DFT results

rev-vdW-DF2 run on PF adsorbed on Ru(0001) finished: net Bader charge on the adsorbate = -0.13 e, work function change on adsorption (one adsorbate per 1.02 nm²) = 0.16 eV, highest harmonic wavenumber of the adsorbate = 798 cm-1
scalar-relativistic r2SCAN run on free pair of neutral vanadium and nickel atoms, lowest-energy electronic state found finished: highest occupied orbital energy (0.5 Å apart) = -4.05 eV, highest occupied orbital energy (0.6 Å apart) = -2.28 eV, highest occupied orbital energy (0.7 Å apart) = -4.10 eV, highest occupied orbital energy (0.8 Å apart) = -4.17 eV, highest occupied orbital energy (0.9 Å apart) = -3.22 eV, highest occupied orbital energy (1 Å apart) = -3.37 eV
transition-state theory on r2SCAN+rVV10 run on a-HfO2 slab with 6.7 surface OH per nm², reaction [C2H5O]* + HfI4 → I* + [C2H5O]HfI3 at a full inhibitor layer of ethanol (bound by EtOH + OH* → C2H5O* + H2O; 5.9 per nm²), supercell area 1.19 nm², p_gas = 10 Pa (remark: not checked against measurements; from a constrained structure, not a true saddle; in the adsorbed product the ligand only bridges to the surface; one patch of a glass that a learned potential made; the products lie above the transition state; with estimated vibrations) finished: log10 of the reverse rate constant in s⁻¹ (250 °C) = 10.9
transition-state theory on r2SCAN+rVV10 run on a single Mo adatom on one layer of pseudomorphic Pt on Ir(111) (remark: not checked against measurements; functionals disagree on its spin; the added element's arrangement is assumed; only a scale, as the barrier is under 3 kT) finished: rate per path of hopping in the easiest direction (400 °C) = 1.3e+11 s⁻¹
GGA-PBEsol run on wz-AlN:Ca,Si with 8.33% Ca and 8.33% Si as percentages of all cation sites, (0001)-oriented film at +2% biaxial strain, single Al40Ca4Si4N48 special quasirandom structure, monodomain (remark: the same calculation in r2SCAN+rVV10 missed its lab check) finished: piezoelectric constant d33,f of a clamped film (along its normal) = 7.75 pm/V
PBE0-D3(BJ)/SMD//B3LYP-D4 run on aqueous-phase hydrolysis of the Si-N linkage by water in the Si(OH)3-NHSi(CH3)3 cluster representing SiCN, in pure water, 3 extra waters treated explicitly, associative pathway other than the most favorable one found (remark: this method missed its lab check; ωB97M-V's Si-N barriers are far below those from measured etch rates) finished: Gibbs energy barrier at 25 °C (largest rise from the reactants or any minimum reached first) = 82.1 kJ/mol
ωB97M-V//ωB97X-D3(BJ) run on gaseous MoFCl3, name: trichlorofluoromolybdenum finished: Mo 4d share of the extra electron's orbital in the relaxed anion = 66 %, Cl 3p share of the extra electron's orbital in the relaxed anion = 26 %, root-mean-square radius of the extra electron's orbital in the relaxed anion = 1.7 Å
B2GP-PLYP-D3(BJ)//ωB97X-D3(BJ) run on gas-phase dissociation InMe2(hfac) → InMe(hfac) + CH3, hfac: hexafluoroacetylacetonato (remark: not checked against measurements) finished: bond dissociation energy at 0 K = 2.76 eV
r2SCAN-D4//ωB97X-D3(BJ) run on gas-phase dissociation SiCl2(NHMe2) → SiCl(NHMe2) + Cl (remark: not checked against measurements) finished: bond dissociation energy at 0 K = 4.39 eV
GGA-PBEsol run on Mg-doped antipolar orthorhombic Pbca HfO2 with 3.12% Mg on the cation sites and 1.56% charge-compensating O vacancies on the O sites, epitaxially strained to the (001) plane of the polar phase at +1% biaxial strain, in its own lowest-energy orientation, single Hf31MgO63 SQS (remark: not checked against measurements) finished: energy relative to the polar Pca21 film = -17.6 meV per formula unit
r2SCAN ΔSCF run on monoclinic ZrO2, magnesium at the zirconium position complexed with a missing oxygen atom, charge 0, on the O site with 3 Zr at 2.05 to 2.16 Å, atom: Zr with 6 O at 2.04 to 2.23 Å, 2.3 Å from the defect (remark: such values missed their lab check, which had only other elements) finished: core-level Zr 3d binding-energy shift (relative to the perfect crystal) = 0.21 eV, initial-state part of the Zr 3d shift (relative to the perfect crystal) = 0.22 eV, final-state (screening) part of the Zr 3d shift (relative to the perfect crystal) = -0.01 eV
rev-vdW-DF2 run on adsorbed SiH2OH on Mo(111) finished: net Bader charge on the adsorbate = -0.72 e, work function change on adsorption (one adsorbate per 1.2 nm²) = -0.11 eV, highest harmonic wavenumber of the adsorbate = 3590 cm-1
r2SCAN+rVV10 run on H-terminated 4H-SiC(000-1) with bilayer steps, reaction AlCH3(g) + H* → AlH(CH3)* (insertion in a surface bond) at a surface Si atom at a step's edge, A = 2.62 nm² per surface cell finished: Bader charge of the reacting Si atom at the transition state = 2.06 e, Bader charge of the reacting H atom at the transition state = -0.71 e, Bader charge of the reacting Al atom at the transition state = 1.51 e
r²SCAN run on tetragonal perovskite PbTiO3, phosphorus at the titanium position finished: unpaired electrons (charge +1) = 0.0, unpaired electrons (charge 0) = 1, unpaired electrons (charge -1) = 0.0
a mean-field microkinetic model on optB88-vdW//rev-vdW-DF2 (worse than guessing on published processes) run on thermal Rh ALD on Rh(111) (Rh(Me-amd)(CO)2 + H2), doses: 10 Pa for 2 s then 100 Pa for 10 s, with 5 s purges, Me-amd: N,N'-dimethylacetamidinate (remark: this model missed its lab check; the model has no sink for the precursor's carbon, so any that stays limits growth; unlimited, CVD-like growth from an endless supply of gas, with solid C favoured) finished: net Rh growth per cycle (300 °C) = 2.0 atoms/nm², net Rh growth per cycle (400 °C) = 36 atoms/nm²
r²SCAN run on Pca2₁ ZrO2 with La on 6.25% and Nb on 6.25% of the cation sites, (001) growth plane, 0% biaxial strain, disorder represented by a single quasi-random Zr28La2Nb2O64 supercell (remark: not checked against measurements) finished: computed band gap (counting any defect levels) = 3.56 eV
DD-RSH-CAM run on MgO [#225], beryllium at the magnesium position (remark: the carriers may be the host's own; a charge may not be stable) finished: highest stable charge = 2 e
transition-state theory on r2SCAN+rVV10 run on a-TiO2 slab with 4.1 surface OH per nm², H2O adsorbed on a full inhibitor layer of ethanol (bound by EtOH + OH* → C2H5O* + H2O; 4.1 per nm²), A = 1.46 nm² per cell (remark: this method missed its lab check on layers' densities and losses; one patch of a glass that a learned potential made) finished: Arrhenius activation energy of molecular desorption (250 °C) = 0.77 eV, log10 of the prefactor of molecular desorption in s⁻¹ (250 °C) = 16.7, log10 of the rate constant of molecular desorption in s⁻¹ (150 °C) = 7.5, log10 of the rate constant of molecular desorption in s⁻¹ (250 °C) = 9.3, log10 of the rate constant of molecular desorption in s⁻¹ (350 °C) = 10.4, log10 of the rate constant of molecular desorption in s⁻¹ (450 °C) = 11.3
rev-vdW-DF2 run on the reaction Al(acac)(CH3)2* → Al(acac)(CH3)* + CH3* on Al/Ir-terminated IrAl(110), acac: acetylacetonate (remark: this method missed its lab check; a bond is so stretched that an adsorbate may be little more than its pieces) finished: activation barrier from the adsorbed reactant = 0.24 eV
r²SCAN run on fluorine interstitial (F_i) in a-In-Ga-Zn-O with In:Ga:Zn = 1:2:1, fluoride site at q = -1, F–Ga bond lengths 1.89 and 2.21 Å, Fermi level at the CBM, referenced to ½F2 (remark: a learned potential made the glass; not checked against measurements; one site in one model) finished: formation energy (charge -1) = -3.47 eV
RPBE ΔSCF on r2SCAN+rVV10 geometries run on bare W(110) slab, F atom (in C4F3; bonded to C; one of 3 alike) of reacted hexafluorobutadiene (split into 3 × F (on W) and C4F3 (on W)), at a coverage of 0.88/nm² (remark: its lab check passed, but had no case like this; other products may be lower) finished: core-level F 1s binding energy (from the Fermi level, calibrated to one measured line) = 685.58 eV
r2SCAN ΔSCF on r2SCAN+rVV10 geometries run on (101) face of alpha-cristobalite SiO2 carrying 4.9 hydroxyls per square nanometre as single silanols, surface O atom (bonded to H and Si, and to Hf of the adsorbate; level with the adsorbate-free surface's top heavy atom) beside intact adsorbed Hf(OEt)4, at a coverage of 0.61/nm² (remark: its lab check passed, but had no case like this; at best metastable, as a reacted form is lower) finished: core-level O 1s binding energy (from the vacuum level of the adsorbate-free surface, calibrated to one measured line) = 538.81 eV, core-level O 1s binding-energy shift (relative to the substrate's own line) = 0.84 eV, initial-state part of the O 1s shift (relative to the substrate's own line) = 0.72 eV, final-state (screening) part of the O 1s shift (relative to the substrate's own line) = 0.12 eV
rev-vdW-DF2//r2SCAN+rVV10 run on NH2/NH-terminated amorphous Si3N4 (4.3 NH2/nm², 4.3 NH/nm²), reaction RuO4 → RuO4* (in which the surface's Si-N bond parts) at a full inhibitor layer of hexafluoroacetylacetone (enol) (bound by Hhfac + NH2* → C5HO2F6* + NH3; 1.7 per nm²), A = 1.16 nm² per cell (remark: not checked against measurements; a structure isn't fully relaxed; from a constrained structure, not a true saddle; its edge-sharing tetrahedra may be unusually reactive; one patch of a glass that a learned potential made; the slab has a lower form) finished: transition-state energy (relative to the separated reactants) = 2.67 eV, activation barrier (from the adsorbed state) = 3.02 eV, shift of the transition-state energy by the inhibitor (inhibited less uninhibited surface, each at its best site) = 2.34 eV
GGA-PBEsol run on cation-deficient wurtzite ZnO with 2.08% of cation sites vacant to compensate Ga on 4.17% of cation sites, zero pressure, one Zn45Ga2O48 SQS (remark: not checked against measurements) finished: longitudinal sound speed along c at open circuit = 6.19 km/s
harmonic transition-state theory on rev-vdW-DF2 run on dissociation of adsorbed Ta(C2H5)F4 into adsorbed TaF4 and C2H5 on the Al-terminated Al3Ta(110) surface (remark: this method missed its lab check on barriers; the saddle has no imaginary mode on a rigid slab; the saddle is mainly another motion than the bond's breaking) finished: log10 of the forward rate constant in s⁻¹ (200 °C) = 8.7, log10 of the forward rate constant in s⁻¹ (300 °C) = 9.4, log10 of the forward rate constant in s⁻¹ (400 °C) = 10.0, log10 of the backward rate constant in s⁻¹ (300 °C, per site at unit coverages) = 7.1
HSE06 ΔSCF on r2SCAN geometries run on diamond cubic Si [#227], sulfur on a lattice site complexed with sulfur on a lattice site, charge 0, atom: Si with 1 S at 2.30 Å and 3 Si at 2.33 to 2.35 Å, 2.3 Å from the defect (remark: such values missed their lab check; one k-point can split like atoms by about 0.3 eV; the frozen core may make Si's shifts 10 to 20% too large; less sure, as charge may have moved towards the hole) finished: core-level Si 2p binding-energy shift (relative to the perfect crystal) = 0.34 eV
unimolecular rate theory on CCSD(T)//PBE0-D3(BJ) run on gaseous BH2OC(CH3)(CHC(CH3)(O)), 10 Pa in 100 Pa of N2 (remark: the same calculation in ωB97M-V missed its lab check on main-group rates; faster routes may be missing) finished: log10 of an upper bound on the total one-step unimolecular decomposition rate in s⁻¹ (100 °C) = -17.5, log10 of an upper bound on the total one-step unimolecular decomposition rate in s⁻¹ (200 °C) = -10.3, log10 of an upper bound on the total one-step unimolecular decomposition rate in s⁻¹ (300 °C) = -5.6, log10 of an upper bound on the total one-step unimolecular decomposition rate in s⁻¹ (400 °C) = -2.2, temperature at which an upper bound on the total one-step unimolecular decomposition rate reaches 0.01 s⁻¹ = 410 °C
r²SCAN run on MgF2(110) surface [#136], structure type: rutile, slab thickness: 16.3 Å, surface cell: 1×1 (relaxed), atomic plane spacing at cut: 0.69 Å, termination: F (both sides) (remark: may be a surface state) finished: depth of the highest filled level below the vacuum level = 9.28 eV
HSE run on interstitial Si near the interface of SiO2 on Si3N4, 6.6 Å into the amorphous Si3N4 from interface 2, bonded to 4 N at charge +4, bonded to 1 H + 2 N + 1 Si at charge -2 (remark: one site in one model; the defect moves or rebonds away from this site; this method missed its lab check) finished: isotropic Si-29 hyperfine coupling of the atom with the most spin (charge state +3) = -758.7 MHz
LAK on r2SCAN geometries run on InGaZnO4 (R3m) with Ge on 25% of the Ga sites (3.1×10²¹ cm⁻³), crystal with Ga and Zn in separate layers, periodic array of neutral dopants, at the undoped r2SCAN lattice, no spin-orbit coupling (remark: not checked against measurements; the Fermi level is uncertain) finished: Fermi level above the conduction band edge = 1.924 eV
r2SCAN with spin–orbit coupling + Boltzmann transport with a constant mean free path run on LaAuSb2 [#129], crystal structure from r2SCAN (remark: the same calculation in r2SCAN missed its lab check; without dispersion, so weakly bound layers or chains may lie too far apart; the mean Hall coefficient's sign depends on the scattering that is assumed; so anisotropic that a polycrystal's value can lie far from the mean) finished: ordinary weak-field Hall coefficient at 295 K (negative if electron-like) (field along a) = -5.68 ×10⁻¹⁰ m³/C, ordinary weak-field Hall coefficient at 295 K (negative if electron-like) (field along c) = 2.78 ×10⁻¹⁰ m³/C, ordinary weak-field Hall coefficient at 295 K (negative if electron-like) (averaged over directions) = -2.86 ×10⁻¹⁰ m³/C
optB86b-vdW on r2SCAN geometries run on Ta2N [#162], Li solute, chemical-potential range limited by precipitation of the pure elements or by vacancies forming spontaneously, without other compounds as competing phases (remark: not checked against measurements) finished: equilibrium activation energy of diffusion as an interstitial, from its most stable site (Ta-rich) = 4.62 eV, equilibrium activation energy of diffusion as an interstitial, from its most stable site (N-rich) = 6.16 eV